HSE06 hybrid DFT predicts that SSeZr (space group P-4m2) (uniaxially strained by +0.5% along [100]) has a computed band-gap energy of 0.76 eV. In experiments on SSeZr (P-3m1), the band gap is 1.46 eV (single crystal, n-type, approximate).
GW (G0W0 from r2SCAN) predicts that arsenic trichloride (AsCl$_{3}$) (space group P2$_{1}$/c) (at 8 GPa) has a computed band-gap energy of 4.20 eV.
GGA-PBEsol predicts that Co$_{3}$CuNi$_{4}$ (space group Cm) (biaxially strained by -3% in the (001) plane) has a computed band-gap energy of 0.00 eV.
mBJ gives CaPb$_{2}$Te$_{3}$ (space group Immm) a computed band-gap energy of 1.59 eV.